DFT results

NbIr in Pmma, on the lattice of WIr
functional: LDA
density of states within about 0.2 eV of the Fermi energy: 0.891 states/eV per atom

CsCl-type CdAg, in the MgAg lattice
functional: PBEsol
compression modulus: 113 GPa

delta-Al3Ni2 in P-3m1, at 6 GPa
functional: PBEsol
electron-phonon resistivity at 300 K: 4.7 micro-ohm cm

YGa2 in P6/mmm
functional: PBE
density of states within about 0.2 eV of the Fermi energy: 0.416 states/eV per atom
average band velocity magnitude at E_F: 6.327 10⁵ m/s